GeTe [R3m], polar rhombohedral structure, in tension along [0001], other stresses relaxed; r²SCAN; min. Ge-Te distance at max. stress (neighbors defined at zero strain): 2.79 Å; maximum Ge–Te bond length at peak stress (bonds as defined in the unstrained crystal): 3.54 Å